- GaInBi2 [Ama2]: PET-OMAD-S (machine-learned potential) formation energy per atom 0.06 eV per atom
- Pb3Sn3S4Se2 [P3m1]: HSE06 formation energy per atom -0.47 eV per atom
- NbMoWReSe8 [Pmm2]: r2SCAN+D3(BJ) formation energy per atom -0.64 eV per atom
- Ag₂SnSTe₂ [#156]: MACE-MPA-0 (machine-learned potential) formation energy per atom -0.14 eV per atom
- Al2W3O12 [Pbcn]: r2SCAN+D3(BJ)-ATM formation energy per atom -2.60 eV per atom
- RbZn2Cl5 [C2]: HSE06 formation energy per atom -1.53 eV per atom
- AgAu5Cu [Imm2]: HSE06 formation energy per atom -0.03 eV per atom
- Pd3O8 [R-3]: vdW-DF2 (remark: doubtful: it includes the strain energy of another functional's geometry) formation energy per atom -0.30 eV per atom